[r2SCAN+rVV10] single Mo adatom on Mo(110) with 25% of the surface-layer atoms replaced by Pt (remark: the added element's arrangement is assumed): distance to the nearest Mo atom (at its lowest site) = 2.39 Å, height above the clean surface's outermost atom (at its lowest site) = 1.61 Å, Bader charge (at its lowest site) = 0.13 e, magnitude of its Hirshfeld spin moment (at its lowest site) = 0.00 μB